Calculated properties

1. InMe3 adsorbed on bare AlN(10-10), coverage 1.08 per nm², intact: r²SCAN+rVV10 (remark: partly dissociated, with a bond stretched by over 18%; at best metastable, as a reacted form is lower in r2SCAN+rVV10) shortest In(adsorbate)-Al(surface) bond length 2.65 angstrom, shortest In(adsorbate)-N(surface) bond length 2.33 angstrom, shortest C(adsorbate)-Al(surface) bond length 2.07 angstrom, largest change in In-C bond length on adsorption 0.393 angstrom, largest change in C-H bond length on adsorption 0.014 angstrom